Computed values

When an ordered monolayer of the alkyne C12H5F17 (R-C≡CH → RCC* + ½ H2, R = 1H,1H,2H,2H-perfluorodecyl) on adsorbate-free TiN(100) (areal density 3.2 nm⁻², 2-molecule supercell) is calculated with optB88-vdW on rev-vdW-DF2 geometries (remark: not checked against measurements; noisy by about 0.05 eV), the work function of the surface without the monolayer is 3.19 eV.

We ran optB88-vdW on rev-vdW-DF2 geometries on an ordered monolayer of the thiol C18H38S (R-SH → RS* + ½ H2, R = octadecyl) on bare WC(0001), ending in W (areal density 4.55 nm⁻², 1-molecule supercell) (remark: not checked against measurements; noisy by about 0.05 eV) and found that its work function of the surface without the monolayer is 5.07 eV.